Q: What does r²SCAN give for Cd substituting for Al (12-fold site) in ZrCu4Al8 (space group C2/m) (1 in 16)?
A: The density of states within about 0.4 eV of the Fermi energy is 0.296 states/eV per atom.

Task: estimate the rVV10 result for As substituting for Se (As<sub>Se</sub>) (site 4 of 5) in HfPt<sub>3</sub>Se<sub>5</sub>Te<sub>3</sub> (space group No. 156) (substituted fraction x = 1/15).
Answer: density of states within about 0.4 eV of the Fermi energy 0.334 states/eV per atom

Task: estimate the HISS result for neutral Si on the Al site (Si<sub>Al</sub>) in YAlSi (space group No. 109) (calculated in a cell of 30 atoms).
Answer: density of states within about 0.4 eV of the Fermi energy 0.250 states/eV per atom

Q: What does WC give for Hf<sub>6</sub>InGaN (space group No. 156)?
A: The density of states within about 0.4 eV of the Fermi energy is 0.844 states/eV per atom.

Q: What does HSE06 give for Hf substituting for Ti (Hf<sub>Ti</sub>) (site 2 of 4) in Ti<sub>9</sub>NbZn<sub>2</sub> (space group No. 123) (substituted fraction x = 1/18)?
A: The density of states within about 0.4 eV of the Fermi energy is 0.860 states/eV per atom.

Q: What does HISS give for Al substituting for Pt (Al<sub>Pt</sub>) (6-fold site) in Ba<sub>3</sub>Pt<sub>7</sub>Ga<sub>2</sub> (space group No. 12) (substituted fraction x = 1/21)?
A: The density of states within about 0.4 eV of the Fermi energy is 0.285 states/eV per atom.

Q: What does PBEsol give for Ag substituting for Ru (Ag<sub>Ru</sub>) in Ta<sub>2</sub>RuCo<sub>5</sub> (space group No. 65) (substituted fraction x = 1/4)?
A: The density of states within about 0.4 eV of the Fermi energy is 1.075 states/eV per atom.

Task: estimate the HSE06 result for La3Rh9P2 (space group P-3m1).
Answer: density of states within about 0.4 eV of the Fermi energy 0.515 states/eV per atom

Task: estimate the PBEsol+SOC result for fluorite-type PtSn<sub>2</sub> (space group No. 225).
Answer: density of states within about 0.4 eV of the Fermi energy 0.391 states/eV per atom

Q: What does r²SCAN give for Fe substituting for Mn in Mn4Ir7Ge6 (space group Im-3m) (1 in 8) (remark: not the ground state)?
A: The density of states within about 0.4 eV of the Fermi energy is 0.475 states/eV per atom, the electron spin polarization in an energy window around E<sub>F</sub> is 3.43 %, the net spin magnetic moment per cell is 36.95 μB and the maximum local spin moment is 4.293 μB.

Task: estimate the MS-B86bl result for Hf substituting for Ta (Hf<sub>Ta</sub>) in Ta<sub>2</sub>WGe<sub>3</sub>Si<sub>3</sub> (space group No. 5) (substituted fraction x = 1/6).
Answer: density of states within about 0.4 eV of the Fermi energy 0.297 states/eV per atom

Task: estimate the HSE06 result for Si<sub>2</sub>CGe (space group No. 26).
Answer: density of states within about 0.4 eV of the Fermi energy 0.041 states/eV per atom

Task: estimate the PBEsol result for neutral O in an interstitial position (O<sub>i</sub>) in MgSc<sub>2</sub>Zn (space group No. 123) (calculated in a cell of 32 atoms).
Answer: density of states within about 0.4 eV of the Fermi energy 0.869 states/eV per atom

Task: estimate the optB86b-vdW result for a Sc_Ru^× center in K2O6RuSc (space group Fm-3m) (40 atoms per supercell).
Answer: density of states within about 0.4 eV of the Fermi energy 0.532 states/eV per atom

Task: estimate the PBEsol+SOC result for Fe<sub>3</sub>Co<sub>5</sub>Pd<sub>2</sub> (space group No. 156).
Answer: density of states within about 0.4 eV of the Fermi energy 1.231 states/eV per atom, maximum local spin moment 2.708 μB and largest magnitude of the atomic orbital moment μ<sub>L</sub> 0.101 μB

Task: estimate the PBEsol result for MgIrZn2 (space group I4/mmm).
Answer: density of states within about 0.4 eV of the Fermi energy 0.351 states/eV per atom

Q: What does HSE06 give for HfNi<sub>3</sub> (space group No. 59)?
A: The density of states within about 0.4 eV of the Fermi energy is 0.310 states/eV per atom.

Q: What does BEEF-vdW give for Nb<sub>2</sub>Ru<sub>3</sub>Ni<sub>3</sub>Al<sub>4</sub> (space group No. 1)?
A: The density of states within about 0.4 eV of the Fermi energy is 0.563 states/eV per atom.

Q: What does PBEsol give for neutral Au on the Rh site (Au<sub>Rh</sub>) in Mg<sub>4</sub>RhPd<sub>2</sub>Au (space group No. 166) (calculated in a cell of 32 atoms)?
A: The density of states within about 0.4 eV of the Fermi energy is 0.364 states/eV per atom.

Task: estimate the PBEsol result for Ag9Cu (space group Pmmm).
Answer: density of states within about 0.4 eV of the Fermi energy 0.260 states/eV per atom

Task: estimate the r²SCAN+SOC result for neutral H in an interstitial position (H<sub>i</sub>) in LaRuIrP<sub>2</sub> (space group No. 129) (calculated in a cell of 30 atoms).
Answer: density of states within about 0.4 eV of the Fermi energy 0.342 states/eV per atom

Q: What does HSE06 give for the neutral Sc self-interstitial (Sc<sub>i</sub>) in Sc<sub>4</sub>SbTe<sub>3</sub> (space group No. 139) (calculated in a cell of 32 atoms)?
A: The density of states within about 0.4 eV of the Fermi energy is 0.567 states/eV per atom.

Task: estimate the r²SCAN result for P substituting for Se (P<sub>Se</sub>) in In<sub>3</sub>Se<sub>2</sub> (space group No. 166) (substituted fraction x = 1/14).
Answer: density of states within about 0.4 eV of the Fermi energy 0.289 states/eV per atom

Task: estimate the HSE06 result for Bi substituting for Si in A15 Nb3Si (space group Pm-3n) (6.25% Bi).
Answer: density of states within about 0.4 eV of the Fermi energy 0.787 states/eV per atom

Task: estimate the HSEsol result for Fe<sub>5</sub>Ni<sub>6</sub>Si (space group No. 12).
Answer: density of states within about 0.4 eV of the Fermi energy 0.316 states/eV per atom, electron spin polarization in an energy window around E<sub>F</sub> -32.27 % and maximum local spin moment 3.267 μB

Q: What does SCAN give for Si substituting for Ga in PdGaO2 (space group P63/mmc) (25% Si)?
A: The density of states within about 0.4 eV of the Fermi energy is 0.251 states/eV per atom.

Q: What does PBEsol give for Sr<sub>3</sub>In<sub>8</sub>Sn<sub>3</sub> (space group No. 12)?
A: The density of states within about 0.4 eV of the Fermi energy is 0.401 states/eV per atom.

Task: estimate the PBEsol result for Ca substituting for Mg (Ca<sub>Mg</sub>) (site 2 of 3) in Mg<sub>6</sub>LaCu<sub>2</sub> (space group No. 123) (substituted fraction x = 1/24).
Answer: density of states within about 0.4 eV of the Fermi energy 0.566 states/eV per atom

Task: estimate the r²SCAN result for Ge<sub>2</sub>Si<sub>3</sub>C<sub>3</sub> (space group No. 6).
Answer: density of states within about 0.4 eV of the Fermi energy 0.168 states/eV per atom

Task: estimate the LDA result for a neutral Ir monovacancy (V<sub>Ir</sub>) in HfIrGe (space group No. 186) (calculated in a cell of 36 atoms).
Answer: density of states within about 0.4 eV of the Fermi energy 0.564 states/eV per atom

Q: What does BEEF-vdW give for a neutral Ag monovacancy (V<sub>Ag</sub>) in BaLa<sub>3</sub>Ag<sub>4</sub> (space group No. 123) (calculated in a cell of 32 atoms)?
A: The density of states within about 0.4 eV of the Fermi energy is 1.162 states/eV per atom.

Task: estimate the PBEsol result for neutral In on the Sc site (In<sub>Sc</sub>) (site 2 of 2) in MgSc<sub>4</sub>In<sub>3</sub> (space group No. 51) (calculated in a cell of 32 atoms).
Answer: density of states within about 0.4 eV of the Fermi energy 0.819 states/eV per atom